{"formula": "non-crystalline InGaZnO4", "case": "Zn atom (bonded to 4 O and 1 H; to 5 O without the defect; 1.85 Å from the defect) at an O vacancy holding one H (charge -1; as H on metal; the missing O was bonded to 1 Ga and 2 Zn; nearest metals Zn at 1.9 Å, Ga at 2.0 Å, Zn at 2.1 Å, Ga at 2.6 Å and Zn at 2.9 Å)", "xc": "HSE06 on r2SCAN geometries", "remark": "such values missed their lab check; a learned potential made the glass; metals trap two of the electrons, and in HSE06 such forms are almost never as stable as charge +1; includes a lasting rearrangement of the glass", "nuclear quadrupole coupling constant C_Q of ⁶⁷Zn [MHz]": 31.7}
{"formula": "amorphous indium zinc oxide with an atomic In:Zn ratio of 1:3", "case": "Zn atom (bonded to 4 O; 3.45 Å from the defect) at an O vacancy (charge 0; the missing O was bonded to 2 In and 2 Zn; nearest metals In at 1.7 Å, Zn at 2.3 Å, In at 2.5 Å, Zn at 2.6 Å and Zn at 3.1 Å)", "xc": "LAK on r2SCAN geometries", "remark": "such values missed their lab check; a learned potential made the glass; it may ionize in a larger cell; includes a lasting rearrangement of the glass; the sign means little, as η is near 1", "nuclear quadrupole coupling constant C_Q of ⁶⁷Zn [MHz]": 17.5}
{"formula": "amorphous In-Ga-Zn oxide (In:Ga:Zn = 1:1:4)", "case": "Zn atom (bonded to 4 O; 3.60 Å from the defect) at an O vacancy (charge +2; the missing O was bonded to 2 Ga and 1 Zn; nearest metals Zn at 2.6 Å, Ga at 3.0 Å, Zn at 3.1 Å, Ga at 3.1 Å and In at 3.1 Å)", "xc": "DFT-r2SCAN", "remark": "such values missed their lab check; a learned potential made the glass; includes a lasting rearrangement of the glass", "nuclear quadrupole coupling constant C_Q of ⁶⁷Zn [MHz]": 13.4, "electric-field-gradient (EFG) asymmetry η": 0.88}
{"formula": "amorphous In-Ga-Zn oxide (In:Ga:Zn = 2:1:3)", "case": "Zn atom (bonded to 4 O; 3.38 Å from the defect) at an O vacancy (charge +2; the missing O was bonded to 2 In, 1 Ga and 1 Zn; nearest metals In at 2.4 Å, In at 2.5 Å, Zn at 2.6 Å, Ga at 2.8 Å and Zn at 2.9 Å)", "xc": "LAK on r2SCAN geometries", "remark": "such values missed their lab check; a learned potential made the glass", "nuclear quadrupole coupling constant C_Q of ⁶⁷Zn [MHz]": 21.6}
{"formula": "amorphous 1:1:2 indium-gallium-zinc oxide", "case": "Zn atom (bonded to 4 O at 1.92 to 2.05 Å), melt-quench model no. 5, without defects", "xc": "r2SCAN with semicore states", "remark": "such values missed their lab check; a learned potential made the glass", "nuclear quadrupole coupling constant C_Q of ⁶⁷Zn [MHz]": -21.1}
{"formula": "amorphous 5:1:3 indium-gallium-zinc oxide", "case": "Zn atom (bonded to 3 O at 1.84 to 1.95 Å), melt-quench model no. 1, without defects", "xc": "HSE06 on r2SCAN geometries", "remark": "such values missed their lab check; a learned potential made the glass", "nuclear quadrupole coupling constant C_Q of ⁶⁷Zn [MHz]": 54.6}
{"formula": "amorphous 5:1:6 indium-gallium-zinc oxide", "case": "Zn atom (bonded to 4 O at 1.93 to 2.09 Å), melt-quench model no. 3, without defects", "xc": "LAK on r2SCAN geometries", "remark": "such values missed their lab check; a learned potential made the glass", "nuclear quadrupole coupling constant C_Q of ⁶⁷Zn [MHz]": -17.5}
{"formula": "amorphous In-Ga-Zn oxide (In:Ga:Zn = 3:1:2)", "case": "Zn atom (bonded to 5 O; 2.29 Å from the defect) at interstitial H (charge +1; as a hydroxyl; nearest metals Zn at 2.3 Å, Zn at 2.3 Å, Zn at 2.5 Å, In at 2.6 Å and In at 2.7 Å)", "xc": "LAK on r2SCAN geometries", "remark": "such values missed their lab check; a learned potential made the glass", "nuclear quadrupole coupling constant C_Q of ⁶⁷Zn [MHz]": -13.8}
{"formula": "amorphous 1:3:6 indium-gallium-zinc oxide", "case": "Zn atom (bonded to 5 O; 2.70 Å from the defect) at an O vacancy holding one H (charge -1; as H on metal; the missing O was bonded to 1 Ga and 2 Zn; nearest metals Ga at 1.5 Å, Zn at 1.7 Å, Zn at 1.8 Å, Zn at 2.7 Å and Ga at 3.3 Å)", "xc": "HSE06 on r2SCAN geometries", "remark": "such values missed their lab check; a learned potential made the glass; metals trap two of the electrons, and in HSE06 such forms are almost never as stable as charge +1", "nuclear quadrupole coupling constant C_Q of ⁶⁷Zn [MHz]": 19.6}
{"formula": "amorphous 2:1:1 indium-gallium-zinc oxide", "case": "Zn atom (bonded to 4 O; 3.73 Å from the defect) at an O vacancy holding one H (charge -1; as H on metal; the missing O was bonded to 4 In; nearest metals In at 1.9 Å, In at 2.4 Å, In at 2.7 Å, In at 2.9 Å and In at 3.5 Å)", "xc": "LAK on r2SCAN geometries", "remark": "such values missed their lab check; a learned potential made the glass; it may ionize in a larger cell; metals trap two of the electrons, and in HSE06 such forms are almost never as stable as charge +1", "nuclear quadrupole coupling constant C_Q of ⁶⁷Zn [MHz]": 21.0}